First-principles data

ZnPd$_5$Si (P4/mmm) by DFT (r2SCAN) -> formation energy per atom -0.51 eV per atom
Co5GaB2 (Immm) by DFT (r2SCAN) -> net spin moment 0.75 Bohr magnetons per atom
Sr2MgAl2 (Immm) by DFT (r2SCAN) -> first-neighbor distance r(Al–Al) 2.84 Å, minimum magnesium–aluminum bond distance d$_{min}$ 2.90 Å, minimum strontium–aluminum bond distance d$_{min}$ 3.48 Å
NiMnP$_4$ (P2/m) by DFT (r2SCAN) -> plasma frequency 2.50 eV, root-mean-square Fermi velocity 5.53 ×10⁵ m/s, electrical resistivity times electron MFP 44.3 ×10⁻¹⁶ Ω m², smallest principal plasma frequency 1.13 eV, maximum plasma energy ħω_p 3.68 eV, ρλ product along the best axis 20.8 ×10⁻¹⁶ Ω m²